Calculated properties

ScSn₂O₃F (space group Cm) by r2SCAN meta-GGA → net moment 0.00 μB/atom